SeSi$_{3}$O$_{8}$ (C2, monoclinic)
functional: DFT (PBEsol)
volume: 14.4 Å³ per atom